formula	case	method	remark	result
hydroxylated monoclinic ZrO2(-111), with 4.5 bridging OH per nm²	surface O atom (bonded to 3 Zr, and to Ta of the adsorbate; 0.8 Å below the adsorbate-free surface's top heavy atom) beside the adsorbed product of the step O-H* + TaCl5 → O-TaCl4* + HCl, coverage 0.75 per nm²	r²SCAN ΔSCF on r²SCAN+rVV10 geometries	its lab check passed, but had no case like this; the product may have lower forms	core-level O 1s binding energy (from the vacuum level of the adsorbate-free surface, calibrated to one measured line) 535.03 eV; core-level O 1s binding-energy shift (relative to the substrate's own line) 0.37 eV; initial-state part of the O 1s shift (relative to the substrate's own line) 0.49 eV; final-state (screening) part of the O 1s shift (relative to the substrate's own line) -0.12 eV
Ir(111)-(2×2)-O (θ = 1/4, fcc sites)	surface O atom (bonded to Ir, and to Ti of the adsorbate; 0.8 Å above the adsorbate-free surface's top heavy atom) beside intact adsorbed TiBr4, at a coverage of 0.98/nm²	RPBE ΔSCF on r²SCAN+rVV10 geometries	its lab check passed, but had no case like this; at best metastable, as a reacted form is lower; a bond of the surface opens	core-level O 1s binding energy (from the Fermi level, calibrated to one measured line) 529.78 eV